- TiMo3Co8 [No. 115], +2% biaxial strain in the (001) plane: EAM (force field) volume 13 Å³ per atom
- MgZn2S3 [No. 8], Cm order: PET-OMat-S (machine-learned potential) volume 21 Å³ per atom